When Ga₃NiSc₃Si₂ (space group No. 189) is calculated with HSE, the theoretical band gap is 0.00 eV.
We ran HSE on Al₂GaN₄Sc (space group No. 25) (under biaxial strain of -1% in the (001) plane) and found that its theoretical band gap is 3.78 eV.
When AlZr₃ (space group No. 25) (in the MgZr₃ lattice) is calculated with HSE, the theoretical band gap is 0.00 eV. When unstrained AlZr3 (Pm-3m) is measured, the band gap is 0 eV (a metal, no gap).
When GeMg₂ (space group No. 189) is calculated with rSCAN, the theoretical band gap is 0.00 eV. In experiments on GeMg2 (antifluorite, Fm-3m), the band gap is 0.54 eV (298 K).
We ran GW (G₀W₀@r2SCAN) on RbZnCdBO3Cl2 (space group R3) and found that its theoretical band gap is 5.59 eV.
We ran HSE on Mg₃S₂Se₄Zn₃ (space group No. 8) (uniaxially strained by -1% along [010]) and found that its theoretical band gap is 2.98 eV.
We ran vdW-DF3-opt2 on Cl₆In₂Pb (space group No. 146) (in the In₂PbBr₆ lattice) and found that its theoretical band gap is 2.67 eV.
When YCu3Al2 (space group Cmmm) is calculated with HSE, the theoretical band gap is 0.00 eV.